Simulation summary

At the DFT-PBEsol level, AlPO₄ (No. 82) (+2.4% uniaxial deformation along [110], cell otherwise fixed) shows a ⟨d_NN⟩ of 1.568 Å, a minimum first-shell distance around O of 1.532 Å and a distance from O to its farthest first-shell neighbor of 1.533 Å.
According to DFT-r2SCAN, InNi₂La₂ (No. 127) (sheared by +3% between the [110] and [001] axes) has a ⟨d_NN⟩ of 2.793 Å, a minimum first-shell distance around Ni of 2.536 Å and a distance from Ni to its farthest first-shell neighbor of 3.052 Å.
At the DFT (LDA) level, NbTiPb₂O₆ (No. 123) (keeping the Pb₂TiVO₆ lattice) shows a ⟨d_NN⟩ of 2.061 Å and a mean bond length between the Nb site and its 6 nearest neighbours of 1.931 Å.
At the DFT-PBEsol level, ZnSiN₂ (No. 33) (keeping the ZnGeN₂ lattice) shows a ⟨d_NN⟩ of 1.864 Å and a mean bond length between the Si site and its 4 nearest neighbours of 1.795 Å.